{"formula": "ordered Ge0.25Si0.75", "sg": "Cmcm", "case": "(001)-plane biaxial strain: -2.25%, cell clamped out of plane", "xc": "GW (G₀W₀@HSE06)", "calculated band gap [eV]": 0.90}
{"formula": "dreyerite (BiVO4)", "case": "biaxial ε∥ = -1.6%, (001) plane", "xc": "revTPSS", "energy relative to the unstrained cell [meV/atom]": 5.294, "mean in-plane stress, positive in tension [GPa]": -3.420}
{"formula": "Li3Lu2ScSe6", "sg": "P-31m", "xc": "PBEsol", "hole mass (harmonic mean over directions) [m_e]": 0.356, "shear modulus (Hill average) [GPa]": 31.72, "Young's modulus (Hill average) [GPa]": 77.32, "elastic constant C11 [GPa]": 107.6, "elastic constant C12 [GPa]": 31.79}
{"formula": "LaHg3Al", "sg": "I4mm", "case": "biaxial ε∥ = -0.5%, (001) plane", "xc": "HSEsol", "calculated band gap [eV]": 0.00}